Simulation summary

a-SiO2 slab with 4.1 surface OH per nm², reaction O-H* + AlMe3 → O-AlMe2* + CH4 (AlMe3 = trimethylaluminium), lateral cell area: 1.45 nm²; r²SCAN+rVV10 (remark: one patch of a glass that a learned potential made; the slab has a lower form); transition-state Bader charge of the reacting H atom: 0.50 e; transition-state Bader charge of the reacting Al atom: 2.42 e; transition-state Bader charge of the reacting C atom: -0.68 e
complexation of aqueous TaO(OH)3(H2O)2 by C6H5NO2 to form TaO(C6H4NO2)(OH)2(H2O) plus 2 H2O, ligand, in any protonation state: picolinate; ωB97M-V/SMD//B3LYP-D4 with 12 explicit outer waters plus a DLPNO-CCSD(T) correction found without them (remark: not checked against measurements, and ωB97M-V/SMD's mean absolute error on binding constants is 1.8 log units); log_10 K (25 °C): 7.2
hydroxylated m-HfO2(-111) slab with 2.3 singly coordinated and 2.3 bridge-bonded OH groups per nm² of surface, surface O atom (bonded to H and 2 Hf; 0.3 Å below the adsorbate-free surface's top heavy atom) beside intact adsorbed SF6, surface coverage 0.76 nm⁻²; r²SCAN on r²SCAN+rVV10 geometries; Bader charge on O in the ground state: -1.34 e; O Bader charge (core-hole state, incl. hole charge): -0.83 e
isolated neutral Kr–Pt diatomic system, lowest potential curve found, separated-atom asymptote set to zero; scalar-relativistic ωB97M-V (remark: not checked against measurements; lacks spin-orbit coupling, which matters here); E_int at R = 1.1 Å: 144.2 eV; E_int at R = 1.2 Å: 91.28 eV; E_int at R = 1.3 Å: 58.14 eV; E_int at R = 1.4 Å: 36.99 eV; E_int at R = 1.5 Å: 23.32 eV; E_int at R = 1.6 Å: 14.45 eV
trigonal Te in P3121, interstitial Cr; r²SCAN+rVV10 with HSE06 band edges (remark: an unsure finite-size correction; a lower state may be missing; a charge may not be stable; this method missed its lab check on levels); zero-phonon line for electron capture in charge state +2: 0.44 eV; lattice relaxation energy for electron capture by the +2 charge state: 0.16 eV; average phonon energy ⟨ħω⟩ for electron trapping at a defect of charge +2: 8 meV; lower limit of the Huang-Rhys parameter for electron capture at q = +2: 19.3; classical barrier height Eb for radiationless electron capture at defect charge +2: 0.13 eV; emission FWHM at room temperature for electron capture in charge state +2: 0.21 eV
YPd5Al2 in I4/mmm, r2SCAN structure; LAK + Boltzmann transport with a constant mean free path (remark: not checked against measurements); Δρ⊥/ρ0 (orbital, averaged over three axes, Bλ = 100 T·nm): 0.90 %; Δρ⊥/ρ0 (orbital, averaged over three axes, Bλ = 1000 T·nm): 31 %; longitudinal orbital magnetoresistance Δρ/ρ at Bℓ = 100 T nm, averaged over three axes: 0.31 %; longitudinal orbital magnetoresistance Δρ/ρ at Bℓ = 1000 T nm, averaged over three axes: 11 %
gas-phase dissociative ionization e⁻ + Cu(dmap) → Cu⁺ + dmap + 2 e⁻, dmap: 1-dimethylamino-2-propoxo; B2GP-PLYP-D3(BJ)//ωB97X-D3(BJ) (remark: not checked against measurements); thermodynamic threshold (T = 0 K): 11.09 eV
polar orthorhombic (Pca21) Hf0.5Zr0.5O2 with Lu on 6.25% of the cation sites and Ta on 6.25% of the cation sites, stress-free, one quasi-random Hf14Zr14Lu2Ta2O64 cell; r²SCAN+rVV10 (remark: not checked against measurements); Hill bulk modulus, BH: 217 GPa; Hill average of the shear modulus, μH: 113 GPa
the gas-phase dissociative ionization e⁻ + BMe2(NMe2) → BMe(NMe2)⁺ + CH3 + 2 e⁻; PBE0-D3(BJ)//ωB97X-D3(BJ) (remark: not checked against measurements); thermodynamic threshold (T = 0 K): 9.94 eV
Y-substituted wurtzite Al0.75Sc0.25N (8.33% cation-site substitution), (0001)-oriented film at -3% biaxial strain, single Al32Sc12Y4N48 special quasirandom structure; DFT-r2SCAN (remark: not checked against measurements); clamped static relative permittivity perpendicular to the c axis: 9.51; static k value along c at fixed strain: 11.75
SiCl4 adsorption on clean Ia-3 In2O3(111), coverage 0.56 per nm², reacted: split into SiCl3 (on O) and Cl (on In), 1 Si-Cl bond opened; rev-vdW-DF2//r²SCAN+rVV10 (remark: not checked against measurements; other products may be lower); reactive adsorption energy from the gas (negative if exothermic): -2.79 eV
β-Si3N4(0001) with 6.0 F and 6.0 NH per nm², C atom (in C4H10AlO; bonded to 3 H and C; one of 2 alike) of reacted AlMe2(OiPr) (split into C4H10AlFO (with F from the slab, on F) and CH3 (on Si)), coverage 0.67 per nm²; r²SCAN ΔSCF on r²SCAN+rVV10 geometries (remark: its lab check passed, but had no case like this; other products may be lower); C 1s BE (vs. E_vac of the adsorbate-free surface, one-point calibration to experiment): 289.46 eV
CoSi2 ALD (thermal, substrate: Si-terminated CoSi2(111), pulse 1: Co(N,N'-dimethylacetamidinate)2, pulse 2: SiH3CH3), doses: 10 Pa for 2 s then 100 Pa for 10 s, with 5 s purges, Me-amd: N,N'-dimethylacetamidinate; a mean-field microkinetic model on optB88-vdW//rev-vdW-DF2 (worse than guessing on published processes) (remark: this model missed its lab check; growth from the precursor alone may be false; the precursor already loosens a ligand as it lands; the model has no sink for the precursor's carbon, so any that stays limits growth; no sign that the precursor is stable; a dose's limit may be the assumed depth at some temperatures); top of the ALD temperature window over a 50 to 400 °C sweep: 325 °C
amorphous InGaZnO4, Zn atom (bonded to 5 O; 2.25 Å from the defect) at interstitial H (charge +1; as a hydroxyl; nearest metals Zn at 2.2 Å, Ga at 2.3 Å, In at 2.4 Å, In at 2.6 Å and Zn at 2.7 Å); LAK on r²SCAN geometries (remark: such values missed their lab check; a learned potential made the glass; the sign means little, as η is near 1); ⁶⁷Zn quadrupole coupling constant (C_Q): 21.9 MHz
zinc- and silicon-codoped wurtzite Al0.75Sc0.25N, with 2.08% and 2.08% of cation sites occupied, respectively, zero stress, one Al34Sc12SiZnN48 SQS supercell, best unconstrained minimum-energy path found for switching 48 f.u.; r²SCAN+rVV10 (remark: not checked against measurements); ferroelectric switching barrier: 75.2 meV per formula unit
(100) surface of β-ZrF4 with one ZrF4 unit added, reaction Zr(acac)* + F* + Sn(acac)2(g) → Zr(acac)2* + SnF(acac)(g) at the added Zr atom (originally bonded to 6 F), lateral cell area of 1.54 nm²; RPBE//r²SCAN+rVV10 (remark: not checked against measurements); reaction energy of ligand uptake: -0.47 eV